Relaxed structures from a DFT study of Mo at the Σ9 (114)[1-10] symmetric tilt grain boundary in fcc Ir

They can include metastable forms and reference structures, such as a clean host or a free molecule. Learned potentials proposed many of the starting structures, and made any amorphous part.

A periodic cell (Ir199Mo), relaxed in r2SCAN with the first 36 atoms held:
200
Lattice="10.8752 0 0 5.4376 11.5349 0 0 0 23.2829" pbc="T T T"
Ir 4.758 9.458 0.509
Ir 7.477 9.458 0.509
Ir 10.196 9.458 0.509
Ir 12.914 9.458 0.509
Ir 3.399 4.571 0.567
Ir 6.117 4.571 0.567
Ir 8.836 4.571 0.567
Ir 11.555 4.571 0.567
Ir 0.68 0.226 0.78
Ir 3.399 0.226 0.78
Ir 6.117 0.226 0.78
Ir 8.836 0.226 0.78
Ir 6.117 7.232 1.702
Ir 8.836 7.232 1.702
Ir 11.555 7.232 1.702
Ir 14.274 7.232 1.702
Ir 2.039 2.496 1.785
Ir 4.758 2.496 1.785
Ir 7.477 2.496 1.785
Ir 10.196 2.496 1.785
Ir 4.758 4.405 21.476
Ir 7.477 4.405 21.476
Ir 10.196 4.405 21.476
Ir 12.914 4.405 21.476
Ir 6.117 8.802 21.663
Ir 8.836 8.802 21.663
Ir 11.555 8.802 21.663
Ir 14.274 8.802 21.663
Ir 2.039 1.825 22.407
Ir 4.758 1.825 22.407
Ir 7.477 1.825 22.407
Ir 10.196 1.825 22.407
Ir 4.758 6.691 22.827
Ir 7.477 6.691 22.827
Ir 10.196 6.691 22.827
Ir 12.914 6.691 22.827
Ir 6.118 9.694 2.724
Ir 8.838 9.692 2.725
Ir 11.556 9.691 2.725
Ir 14.273 9.693 2.725
Ir 4.759 5.178 2.876
Ir 7.478 5.179 2.876
Ir 10.196 5.181 2.878
Ir 12.915 5.181 2.878
Ir 0.679 0.714 3.385
Ir 3.399 0.711 3.389
Ir 6.117 0.713 3.39
Ir 8.835 0.711 3.389
Ir 4.757 7.763 3.959
Ir 7.478 7.763 3.959
Ir 10.197 7.76 3.96
Ir 12.913 7.759 3.96
Ir 3.401 3.262 4.179
Ir 6.119 3.264 4.186
Ir 8.836 3.262 4.179
Ir 11.557 3.265 4.181
Ir 7.478 10.377 4.895
Ir 10.198 10.373 4.899
Ir 12.914 10.373 4.899
Ir 15.634 10.377 4.895
Ir 3.4 5.827 5.194
Ir 6.118 5.827 5.194
Ir 8.836 5.827 5.194
Ir 11.556 5.825 5.204
Ir 2.04 1.36 5.626
Ir 4.761 1.357 5.635
Ir 7.478 1.357 5.635
Ir 10.199 1.36 5.626
Ir 6.119 8.434 6.204
Ir 8.83 8.431 6.192
Ir 11.556 8.436 6.21
Ir 14.283 8.431 6.192
Ir 2.044 3.883 6.457
Ir 4.76 3.882 6.465
Ir 7.475 3.882 6.465
Ir 10.191 3.883 6.457
Ir 6.119 10.966 7.153
Ir 8.842 10.967 7.159
Ir 11.557 10.956 7.163
Ir 14.27 10.967 7.159
Ir 4.758 6.509 7.476
Ir 7.479 6.509 7.476
Ir 10.2 6.509 7.482
Ir 12.911 6.51 7.482
Ir 6.118 1.926 7.934
Ir 11.555 1.938 7.917
Ir 3.388 1.963 7.902
Ir 8.847 1.963 7.901
Ir 4.756 9.039 8.51
Ir 7.48 9.039 8.51
Ir 10.206 9.043 8.534
Ir 12.906 9.044 8.534
Ir 11.555 4.538 8.625
Ir 3.4 4.571 8.64
Ir 6.118 4.562 8.64
Ir 8.836 4.571 8.64
Ir 7.459 0.05 9.506
Ir 2.05 0.07 9.467
Ir 4.781 0.05 9.503
Ir 10.19 0.069 9.467
Ir 3.401 7.098 9.784
Ir 6.118 7.103 9.792
Ir 8.836 7.099 9.785
Ir 11.556 7.104 9.791
Ir 2.039 2.734 10.031
Ir 4.756 2.732 10.033
Ir 7.48 2.732 10.033
Ir 10.197 2.734 10.031
Ir 6.12 9.641 10.788
Ir 8.824 9.648 10.779
Mo 11.557 9.563 10.84
Ir 14.291 9.647 10.779
Ir 3.396 4.879 11.195
Ir 6.118 4.873 11.193
Ir 8.841 4.879 11.194
Ir 11.556 4.881 11.191
Ir 10.201 7.115 12.136
Ir 12.91 7.117 12.134
Ir 6.118 2.034 12.152
Ir 3.401 2.063 12.153
Ir 8.834 2.063 12.153
Ir 11.555 2.065 12.153
Ir 4.76 7.039 12.17
Ir 7.476 7.04 12.17
Ir 7.476 11.299 12.393
Ir 10.193 11.27 12.386
Ir 12.923 11.27 12.386
Ir 15.638 11.3 12.392
Ir 2.038 4.291 13.335
Ir 4.758 4.299 13.335
Ir 7.48 4.3 13.335
Ir 10.2 4.292 13.334
Ir 6.119 9.064 13.473
Ir 8.835 9.06 13.486
Ir 11.556 9.105 13.472
Ir 14.278 9.059 13.487
Ir 2.039 1.839 14.364
Ir 4.759 1.848 14.369
Ir 7.475 1.848 14.368
Ir 10.194 1.839 14.364
Ir 3.394 6.362 14.485
Ir 6.118 6.359 14.494
Ir 8.843 6.362 14.485
Ir 11.556 6.359 14.479
Ir 7.479 10.839 15.034
Ir 10.197 10.842 15.044
Ir 12.915 10.842 15.044
Ir 15.632 10.839 15.033
Ir 3.398 3.773 15.595
Ir 6.117 3.781 15.598
Ir 8.837 3.773 15.595
Ir 11.555 3.773 15.596
Ir 4.758 8.271 15.819
Ir 7.478 8.271 15.818
Ir 10.193 8.265 15.826
Ir 12.917 8.265 15.826
Ir 0.68 1.169 16.539
Ir 3.398 1.166 16.537
Ir 6.118 1.163 16.536
Ir 8.837 1.166 16.536
Ir 4.757 5.702 16.828
Ir 7.479 5.702 16.827
Ir 10.197 5.704 16.824
Ir 12.914 5.704 16.825
Ir 6.118 10.173 17.267
Ir 8.836 10.171 17.27
Ir 11.556 10.17 17.273
Ir 14.276 10.172 17.27
Ir 2.039 3.102 17.855
Ir 4.758 3.101 17.854
Ir 7.478 3.101 17.854
Ir 10.196 3.102 17.854
Ir 6.117 7.642 18.099
Ir 8.834 7.64 18.101
Ir 11.555 7.642 18.102
Ir 14.275 7.641 18.101
Ir 2.039 0.568 18.781
Ir 4.758 0.568 18.782
Ir 7.477 0.568 18.782
Ir 10.196 0.567 18.781
Ir 3.398 5.024 19.121
Ir 6.118 5.025 19.117
Ir 8.837 5.024 19.121
Ir 11.555 5.024 19.12
Ir 4.758 9.581 19.544
Ir 7.477 9.581 19.544
Ir 10.196 9.581 19.544
Ir 12.915 9.581 19.544
Ir 3.398 2.494 20.16
Ir 6.117 2.495 20.16
Ir 8.836 2.494 20.16
Ir 11.555 2.494 20.16
Ir 4.758 6.957 20.278
Ir 7.476 6.957 20.278
Ir 10.195 6.955 20.28
Ir 12.914 6.955 20.28
Ir 6.117 11.438 21.085
Ir 8.836 11.438 21.084
Ir 11.555 11.438 21.083
Ir 14.274 11.437 21.084

A periodic cell (Ir199Mo), relaxed in r2SCAN with the first 36 atoms held:
200
Lattice="10.8752 0 0 5.4376 11.5349 0 0 0 23.2829" pbc="T T T"
Ir 4.758 9.458 0.509
Ir 7.477 9.458 0.509
Ir 10.196 9.458 0.509
Ir 12.914 9.458 0.509
Ir 3.399 4.571 0.567
Ir 6.117 4.571 0.567
Ir 8.836 4.571 0.567
Ir 11.555 4.571 0.567
Ir 0.68 0.226 0.78
Ir 3.399 0.226 0.78
Ir 6.117 0.226 0.78
Ir 8.836 0.226 0.78
Ir 6.117 7.232 1.702
Ir 8.836 7.232 1.702
Ir 11.555 7.232 1.702
Ir 14.274 7.232 1.702
Ir 2.039 2.496 1.785
Ir 4.758 2.496 1.785
Ir 7.477 2.496 1.785
Ir 10.196 2.496 1.785
Ir 4.758 4.405 21.476
Ir 7.477 4.405 21.476
Ir 10.196 4.405 21.476
Ir 12.914 4.405 21.476
Ir 6.117 8.802 21.663
Ir 8.836 8.802 21.663
Ir 11.555 8.802 21.663
Ir 14.274 8.802 21.663
Ir 2.039 1.825 22.407
Ir 4.758 1.825 22.407
Ir 7.477 1.825 22.407
Ir 10.196 1.825 22.407
Ir 4.758 6.691 22.827
Ir 7.477 6.691 22.827
Ir 10.196 6.691 22.827
Ir 12.914 6.691 22.827
Ir 6.121 9.699 2.723
Ir 8.834 9.7 2.722
Ir 11.555 9.701 2.719
Ir 14.276 9.702 2.719
Ir 4.757 5.188 2.88
Ir 7.478 5.19 2.881
Ir 10.198 5.188 2.88
Ir 12.915 5.189 2.879
Ir 0.679 0.72 3.393
Ir 3.398 0.72 3.393
Ir 6.118 0.722 3.387
Ir 8.834 0.721 3.387
Ir 4.762 7.776 3.959
Ir 7.477 7.771 3.966
Ir 10.193 7.776 3.96
Ir 12.915 7.773 3.957
Ir 3.399 3.271 4.184
Ir 6.12 3.272 4.178
Ir 8.837 3.271 4.178
Ir 11.557 3.271 4.184
Ir 7.478 10.389 4.902
Ir 10.204 10.381 4.873
Ir 12.915 10.382 4.889
Ir 15.627 10.381 4.873
Ir 3.398 5.848 5.198
Ir 6.116 5.844 5.198
Ir 8.838 5.844 5.198
Ir 11.557 5.847 5.198
Ir 2.041 1.375 5.629
Ir 4.754 1.366 5.635
Ir 7.479 1.368 5.63
Ir 10.203 1.366 5.635
Ir 6.12 8.458 6.215
Ir 8.836 8.458 6.215
Ir 11.554 8.451 6.206
Ir 14.277 8.451 6.205
Ir 4.764 3.912 6.449
Ir 10.189 3.912 6.449
Ir 2.039 3.897 6.46
Ir 7.477 3.896 6.457
Ir 11.55 10.979 7.136
Ir 14.282 10.979 7.136
Ir 6.138 10.978 7.195
Ir 8.818 10.978 7.194
Ir 4.763 6.532 7.484
Ir 7.478 6.512 7.474
Ir 10.192 6.532 7.485
Ir 12.916 6.527 7.484
Ir 3.395 1.962 7.911
Ir 6.115 1.96 7.907
Ir 8.84 1.96 7.907
Ir 11.56 1.962 7.911
Ir 4.755 9.045 8.519
Ir 10.2 9.045 8.519
Ir 7.478 9.057 8.533
Ir 12.915 9.054 8.517
Ir 3.402 4.587 8.627
Ir 6.117 4.582 8.631
Ir 8.837 4.581 8.631
Ir 11.552 4.587 8.627
Ir 4.738 0.083 9.448
Ir 10.221 0.083 9.449
Mo 2.041 0.12 9.508
Ir 7.48 0.101 9.456
Ir 3.398 7.129 9.825
Ir 6.116 7.113 9.819
Ir 8.84 7.113 9.818
Ir 11.557 7.129 9.825
Ir 4.758 2.742 10.025
Ir 7.477 2.741 10.02
Ir 10.197 2.743 10.025
Ir 2.039 2.775 10.023
Ir 6.102 9.67 10.774
Ir 8.856 9.67 10.774
Ir 11.565 9.695 10.769
Ir 14.269 9.694 10.769
Ir 3.401 4.863 11.182
Ir 6.118 4.851 11.185
Ir 8.838 4.851 11.185
Ir 11.553 4.864 11.183
Ir 3.391 1.996 12.12
Ir 11.563 1.996 12.12
Ir 6.117 2.066 12.145
Ir 8.837 2.066 12.145
Ir 4.76 6.974 12.206
Ir 7.477 6.999 12.187
Ir 10.194 6.974 12.207
Ir 12.915 6.981 12.203
Ir 7.479 11.24 12.408
Ir 10.206 11.28 12.426
Ir 12.917 11.296 12.42
Ir 15.628 11.28 12.426
Ir 2.04 4.294 13.329
Ir 4.757 4.291 13.334
Ir 7.478 4.294 13.338
Ir 10.198 4.291 13.334
Ir 11.556 9.038 13.442
Ir 14.275 9.039 13.443
Ir 6.118 9.038 13.456
Ir 8.838 9.037 13.456
Ir 2.039 1.832 14.348
Ir 4.754 1.833 14.353
Ir 7.476 1.832 14.357
Ir 10.199 1.833 14.353
Ir 3.398 6.338 14.516
Ir 6.119 6.339 14.515
Ir 8.837 6.339 14.515
Ir 11.557 6.338 14.516
Ir 10.196 10.815 15.034
Ir 12.915 10.817 15.032
Ir 15.634 10.815 15.034
Ir 7.478 10.817 15.062
Ir 3.397 3.759 15.592
Ir 6.117 3.76 15.595
Ir 8.836 3.76 15.595
Ir 11.556 3.759 15.592
Ir 4.757 8.256 15.821
Ir 7.477 8.252 15.824
Ir 10.197 8.256 15.822
Ir 12.915 8.259 15.822
Ir 0.682 1.152 16.526
Ir 3.396 1.152 16.526
Ir 6.115 1.155 16.528
Ir 8.838 1.155 16.528
Ir 4.758 5.687 16.838
Ir 7.477 5.688 16.839
Ir 10.197 5.687 16.839
Ir 12.915 5.687 16.839
Ir 6.116 10.162 17.271
Ir 8.839 10.162 17.271
Ir 11.557 10.163 17.266
Ir 14.274 10.163 17.266
Ir 2.039 3.091 17.849
Ir 4.758 3.091 17.85
Ir 7.477 3.092 17.85
Ir 10.195 3.091 17.85
Ir 6.116 7.633 18.101
Ir 8.836 7.633 18.101
Ir 11.555 7.633 18.101
Ir 14.273 7.633 18.101
Ir 2.039 0.562 18.78
Ir 4.758 0.561 18.779
Ir 7.476 0.56 18.776
Ir 10.195 0.561 18.779
Ir 3.398 5.013 19.126
Ir 6.117 5.013 19.128
Ir 8.836 5.013 19.128
Ir 11.555 5.013 19.126
Ir 4.758 9.576 19.543
Ir 7.477 9.576 19.545
Ir 10.196 9.575 19.543
Ir 12.915 9.576 19.546
Ir 3.398 2.489 20.159
Ir 6.116 2.489 20.158
Ir 8.835 2.489 20.158
Ir 11.554 2.489 20.159
Ir 4.757 6.951 20.278
Ir 7.476 6.951 20.279
Ir 10.195 6.952 20.279
Ir 12.914 6.953 20.279
Ir 6.117 11.437 21.081
Ir 8.836 11.437 21.081
Ir 11.555 11.436 21.082
Ir 14.274 11.436 21.083

A periodic cell (Ir199Mo), relaxed in r2SCAN with the first 36 atoms held:
200
Lattice="10.8752 0 0 5.4376 11.5349 0 0 0 23.2829" pbc="T T T"
Ir 4.758 9.458 0.509
Ir 7.477 9.458 0.509
Ir 10.196 9.458 0.509
Ir 12.914 9.458 0.509
Ir 3.399 4.571 0.567
Ir 6.117 4.571 0.567
Ir 8.836 4.571 0.567
Ir 11.555 4.571 0.567
Ir 0.68 0.226 0.78
Ir 3.399 0.226 0.78
Ir 6.117 0.226 0.78
Ir 8.836 0.226 0.78
Ir 6.117 7.232 1.702
Ir 8.836 7.232 1.702
Ir 11.555 7.232 1.702
Ir 14.274 7.232 1.702
Ir 2.039 2.496 1.785
Ir 4.758 2.496 1.785
Ir 7.477 2.496 1.785
Ir 10.196 2.496 1.785
Ir 4.758 4.405 21.476
Ir 7.477 4.405 21.476
Ir 10.196 4.405 21.476
Ir 12.914 4.405 21.476
Ir 6.117 8.802 21.663
Ir 8.836 8.802 21.663
Ir 11.555 8.802 21.663
Ir 14.274 8.802 21.663
Ir 2.039 1.825 22.407
Ir 4.758 1.825 22.407
Ir 7.477 1.825 22.407
Ir 10.196 1.825 22.407
Ir 4.758 6.691 22.827
Ir 7.477 6.691 22.827
Ir 10.196 6.691 22.827
Ir 12.914 6.691 22.827
Ir 6.118 9.694 2.722
Ir 8.837 9.694 2.722
Ir 11.556 9.694 2.722
Ir 14.275 9.694 2.722
Ir 4.76 5.187 2.881
Ir 7.478 5.188 2.883
Ir 10.196 5.187 2.881
Ir 12.915 5.188 2.882
Ir 0.679 0.717 3.386
Ir 3.399 0.717 3.385
Ir 6.117 0.717 3.385
Ir 8.835 0.717 3.385
Ir 4.759 7.765 3.959
Ir 7.478 7.767 3.965
Ir 10.196 7.766 3.959
Ir 12.915 7.765 3.959
Ir 3.4 3.27 4.179
Ir 6.119 3.269 4.18
Ir 8.838 3.27 4.18
Ir 11.557 3.27 4.179
Ir 7.478 10.38 4.889
Ir 10.197 10.378 4.889
Ir 12.915 10.378 4.89
Ir 15.635 10.378 4.889
Ir 3.399 5.839 5.204
Ir 6.118 5.838 5.205
Ir 8.837 5.838 5.204
Ir 11.556 5.839 5.204
Ir 2.041 1.368 5.623
Ir 4.76 1.366 5.623
Ir 7.479 1.367 5.622
Ir 10.198 1.366 5.623
Ir 6.119 8.441 6.208
Ir 8.838 8.441 6.208
Ir 11.558 8.441 6.209
Ir 14.274 8.441 6.209
Ir 2.039 3.891 6.459
Ir 4.758 3.892 6.458
Ir 7.477 3.892 6.46
Ir 10.196 3.892 6.458
Ir 6.121 10.972 7.14
Ir 8.837 10.972 7.14
Ir 11.553 10.967 7.139
Ir 14.28 10.967 7.139
Ir 4.757 6.516 7.489
Ir 7.478 6.518 7.491
Ir 10.198 6.516 7.488
Ir 12.915 6.52 7.492
Ir 3.4 1.954 7.906
Ir 6.12 1.952 7.908
Ir 8.835 1.951 7.908
Ir 11.555 1.954 7.906
Ir 4.765 9.041 8.502
Ir 7.478 9.044 8.518
Ir 10.191 9.041 8.502
Ir 12.915 9.05 8.522
Ir 3.399 4.572 8.635
Ir 6.117 4.573 8.636
Ir 8.837 4.573 8.636
Ir 11.555 4.572 8.635
Ir 4.76 0.09 9.441
Ir 7.48 0.093 9.433
Ir 10.2 0.09 9.441
Ir 2.043 0.087 9.453
Ir 3.394 7.127 9.825
Ir 6.117 7.127 9.825
Ir 8.839 7.127 9.825
Ir 11.562 7.126 9.825
Ir 2.04 2.732 10.024
Ir 4.76 2.734 10.027
Ir 7.477 2.733 10.029
Ir 10.195 2.734 10.027
Ir 6.118 9.693 10.771
Ir 8.842 9.693 10.771
Ir 11.557 9.695 10.783
Ir 14.277 9.695 10.783
Ir 3.402 4.856 11.185
Ir 6.12 4.856 11.185
Ir 8.835 4.856 11.185
Ir 11.554 4.855 11.185
Ir 6.122 2.039 12.147
Ir 8.832 2.039 12.146
Ir 3.402 2.083 12.153
Ir 11.552 2.082 12.153
Ir 4.756 6.984 12.201
Ir 7.478 6.98 12.202
Ir 10.199 6.985 12.2
Ir 12.915 6.978 12.208
Ir 7.48 11.309 12.415
Ir 10.211 11.306 12.398
Mo 12.917 11.261 12.419
Ir 15.623 11.306 12.397
Ir 2.04 4.306 13.341
Ir 4.756 4.324 13.346
Ir 7.478 4.301 13.336
Ir 10.2 4.325 13.346
Ir 6.122 9.044 13.445
Ir 8.835 9.044 13.445
Ir 11.543 9.049 13.434
Ir 14.288 9.048 13.434
Ir 2.039 1.843 14.36
Ir 4.761 1.852 14.361
Ir 7.476 1.853 14.373
Ir 10.192 1.852 14.361
Ir 3.397 6.35 14.527
Ir 6.119 6.357 14.523
Ir 8.837 6.357 14.522
Ir 11.558 6.35 14.526
Ir 7.478 10.824 15.023
Ir 10.202 10.828 15.023
Ir 12.916 10.84 15.01
Ir 15.628 10.828 15.023
Ir 3.399 3.77 15.6
Ir 6.115 3.782 15.599
Ir 8.839 3.782 15.599
Ir 11.555 3.77 15.6
Ir 4.755 8.272 15.826
Ir 7.477 8.271 15.824
Ir 10.199 8.272 15.826
Ir 12.915 8.274 15.817
Ir 0.678 1.16 16.529
Ir 3.401 1.16 16.529
Ir 6.121 1.158 16.528
Ir 8.833 1.158 16.528
Ir 4.758 5.699 16.845
Ir 7.477 5.702 16.844
Ir 10.197 5.699 16.845
Ir 12.915 5.696 16.846
Ir 6.118 10.173 17.263
Ir 8.837 10.172 17.263
Ir 11.549 10.169 17.274
Ir 14.281 10.169 17.275
Ir 2.039 3.095 17.851
Ir 4.758 3.096 17.852
Ir 7.477 3.097 17.851
Ir 10.196 3.096 17.852
Ir 6.118 7.644 18.105
Ir 8.835 7.644 18.105
Ir 11.556 7.643 18.1
Ir 14.272 7.643 18.1
Ir 2.039 0.567 18.778
Ir 4.758 0.566 18.778
Ir 7.477 0.565 18.779
Ir 10.195 0.565 18.778
Ir 3.399 5.016 19.131
Ir 6.118 5.017 19.129
Ir 8.837 5.017 19.129
Ir 11.555 5.016 19.131
Ir 4.76 9.58 19.546
Ir 7.477 9.582 19.544
Ir 10.194 9.581 19.547
Ir 12.915 9.581 19.546
Ir 3.398 2.49 20.16
Ir 6.117 2.491 20.16
Ir 8.836 2.491 20.159
Ir 11.554 2.49 20.16
Ir 4.756 6.955 20.279
Ir 7.476 6.954 20.279
Ir 10.196 6.955 20.279
Ir 12.914 6.955 20.279
Ir 6.118 11.439 21.086
Ir 8.835 11.439 21.086
Ir 11.555 11.438 21.081
Ir 14.274 11.438 21.082

A periodic cell (Ir199Mo), relaxed in r2SCAN with the first 36 atoms held:
200
Lattice="10.8752 0 0 5.4376 11.5349 0 0 0 23.2829" pbc="T T T"
Ir 4.758 9.458 0.509
Ir 7.477 9.458 0.509
Ir 10.196 9.458 0.509
Ir 12.914 9.458 0.509
Ir 3.399 4.571 0.567
Ir 6.117 4.571 0.567
Ir 8.836 4.571 0.567
Ir 11.555 4.571 0.567
Ir 0.68 0.226 0.78
Ir 3.399 0.226 0.78
Ir 6.117 0.226 0.78
Ir 8.836 0.226 0.78
Ir 6.117 7.232 1.702
Ir 8.836 7.232 1.702
Ir 11.555 7.232 1.702
Ir 14.274 7.232 1.702
Ir 2.039 2.496 1.785
Ir 4.758 2.496 1.785
Ir 7.477 2.496 1.785
Ir 10.196 2.496 1.785
Ir 4.758 4.405 21.476
Ir 7.477 4.405 21.476
Ir 10.196 4.405 21.476
Ir 12.914 4.405 21.476
Ir 6.117 8.802 21.663
Ir 8.836 8.802 21.663
Ir 11.555 8.802 21.663
Ir 14.274 8.802 21.663
Ir 2.039 1.825 22.407
Ir 4.758 1.825 22.407
Ir 7.477 1.825 22.407
Ir 10.196 1.825 22.407
Ir 4.758 6.691 22.827
Ir 7.477 6.691 22.827
Ir 10.196 6.691 22.827
Ir 12.914 6.691 22.827
Ir 6.12 9.696 2.723
Ir 8.836 9.696 2.723
Ir 11.556 9.692 2.725
Ir 14.275 9.692 2.725
Ir 4.758 5.188 2.88
Ir 7.478 5.189 2.88
Ir 10.198 5.188 2.88
Ir 12.916 5.186 2.888
Ir 0.681 0.715 3.382
Ir 3.396 0.715 3.382
Ir 6.117 0.715 3.388
Ir 8.835 0.715 3.389
Ir 4.765 7.761 3.948
Ir 10.19 7.762 3.947
Ir 7.478 7.764 3.959
Ir 12.915 7.768 3.966
Ir 3.402 3.269 4.177
Ir 6.12 3.273 4.176
Ir 8.836 3.273 4.177
Ir 11.554 3.269 4.177
Ir 7.478 10.379 4.896
Ir 10.201 10.382 4.896
Ir 12.916 10.38 4.894
Ir 15.63 10.382 4.896
Ir 3.396 5.842 5.211
Ir 6.117 5.842 5.206
Ir 8.838 5.842 5.205
Ir 11.559 5.842 5.211
Ir 2.041 1.36 5.622
Ir 4.754 1.383 5.605
Ir 7.479 1.364 5.625
Ir 10.204 1.383 5.605
Ir 6.115 8.447 6.208
Ir 8.84 8.446 6.208
Ir 11.564 8.449 6.22
Ir 14.267 8.45 6.22
Ir 2.039 3.874 6.453
Ir 4.759 3.895 6.459
Ir 7.477 3.891 6.461
Ir 10.195 3.895 6.459
Ir 6.116 10.97 7.14
Ir 8.842 10.97 7.14
Ir 11.567 10.96 7.16
Ir 14.266 10.961 7.159
Ir 4.759 6.523 7.486
Ir 7.478 6.531 7.491
Ir 10.197 6.523 7.486
Ir 12.916 6.544 7.51
Ir 3.404 1.948 7.903
Ir 11.551 1.948 7.903
Ir 6.121 1.952 7.905
Ir 8.834 1.952 7.905
Ir 4.736 9.047 8.518
Ir 7.478 9.045 8.517
Ir 10.219 9.047 8.518
Mo 12.916 9.019 8.548
Ir 3.398 4.574 8.628
Ir 6.116 4.586 8.633
Ir 8.838 4.586 8.633
Ir 11.557 4.574 8.628
Ir 2.042 0.083 9.438
Ir 4.769 0.09 9.45
Ir 10.192 0.09 9.45
Ir 7.48 0.067 9.454
Ir 3.418 7.106 9.814
Ir 6.122 7.131 9.825
Ir 8.835 7.131 9.826
Ir 11.539 7.106 9.814
Ir 2.04 2.731 10.015
Ir 4.763 2.735 10.019
Ir 10.192 2.735 10.019
Ir 7.478 2.751 10.024
Ir 6.119 9.7 10.768
Ir 8.84 9.7 10.769
Ir 11.55 9.66 10.779
Ir 14.284 9.66 10.779
Ir 3.393 4.83 11.19
Ir 11.562 4.83 11.19
Ir 6.117 4.853 11.185
Ir 8.838 4.854 11.186
Ir 3.399 2.089 12.149
Ir 6.12 2.077 12.149
Ir 8.835 2.076 12.148
Ir 11.555 2.089 12.149
Ir 4.756 6.98 12.194
Ir 7.478 6.979 12.202
Ir 10.2 6.98 12.193
Ir 12.915 6.972 12.195
Ir 7.479 11.314 12.416
Ir 10.193 11.322 12.416
Ir 12.917 11.297 12.396
Ir 15.64 11.322 12.416
Ir 4.759 4.308 13.345
Ir 7.478 4.306 13.343
Ir 10.196 4.309 13.345
Ir 2.04 4.308 13.351
Ir 6.117 9.049 13.434
Ir 8.839 9.049 13.434
Ir 11.561 9.045 13.45
Ir 14.27 9.045 13.45
Ir 2.039 1.84 14.361
Ir 4.758 1.841 14.361
Ir 7.477 1.842 14.363
Ir 10.195 1.841 14.36
Ir 3.401 6.357 14.516
Ir 6.12 6.352 14.52
Ir 8.836 6.353 14.52
Ir 11.555 6.356 14.516
Ir 7.478 10.821 15.026
Ir 10.197 10.823 15.028
Ir 12.915 10.823 15.027
Ir 15.633 10.823 15.028
Ir 3.398 3.767 15.602
Ir 6.117 3.766 15.601
Ir 8.836 3.766 15.601
Ir 11.555 3.767 15.602
Ir 4.759 8.268 15.821
Ir 7.477 8.268 15.821
Ir 10.196 8.268 15.821
Ir 12.915 8.265 15.83
Ir 0.679 1.159 16.531
Ir 3.399 1.158 16.531
Ir 6.118 1.159 16.532
Ir 8.836 1.158 16.532
Ir 4.759 5.695 16.84
Ir 7.477 5.695 16.841
Ir 10.196 5.695 16.84
Ir 12.915 5.696 16.842
Ir 6.119 10.17 17.264
Ir 8.837 10.169 17.264
Ir 11.556 10.17 17.266
Ir 14.275 10.17 17.266
Ir 2.04 3.095 17.853
Ir 4.758 3.095 17.853
Ir 7.477 3.094 17.854
Ir 10.196 3.095 17.853
Ir 6.117 7.641 18.099
Ir 8.836 7.641 18.1
Ir 11.554 7.64 18.101
Ir 14.274 7.64 18.101
Ir 2.039 0.564 18.779
Ir 4.758 0.564 18.779
Ir 7.477 0.564 18.78
Ir 10.196 0.564 18.779
Ir 3.399 5.017 19.128
Ir 6.118 5.016 19.129
Ir 8.836 5.016 19.129
Ir 11.555 5.016 19.128
Ir 4.758 9.579 19.543
Ir 7.477 9.579 19.544
Ir 10.196 9.579 19.544
Ir 12.915 9.579 19.544
Ir 3.397 2.491 20.16
Ir 6.117 2.49 20.161
Ir 8.835 2.49 20.161
Ir 11.555 2.491 20.16
Ir 4.758 6.955 20.278
Ir 7.476 6.956 20.277
Ir 10.194 6.955 20.278
Ir 12.914 6.955 20.278
Ir 6.117 11.437 21.081
Ir 8.836 11.437 21.081
Ir 11.555 11.437 21.081
Ir 14.274 11.437 21.081
